Calculated properties

Formula & Symmetry & Theory & Plasma energy [eV] & rms Fermi velocity ⟨v_F²⟩^(1/2) [×10⁵ m/s] & Interconnect figure of merit ρλ [×10⁻¹⁶ Ω m²] & Minimum plasma frequency [eV] & Maximum Drude plasma frequency [eV] & ρλ along the most favorable axis [×10⁻¹⁶ Ω m²] \\
\hline
ScPt4Al3 & R-3m & r2SCAN meta-GGA & 5.40 & 8.23 & 14.4 & 4.64 & 5.75 & 12.8 \\